Computed values

crystal, symmetry, functional, result
V₃CAs, "Cmcm, No. 63", r2SCAN, compression modulus 201 GPa
Mn₂FeCo₄Ni₅ intermetallic, "Pmm2, No. 25", PBEsol, distance from nickel to the furthest atom in its first coordination sphere 2.488 Å